Computed values

Crystal	Symmetry	Theory	Remark	Mixing enthalpy with respect to C2/m Y2Si2O7 and C2/m Ga2Si2O7 [meV/atom]
YGaSi2O7	C2	hybrid DFT (HSE06)	doubtful: it includes the strain energy of another functional's geometry	13.65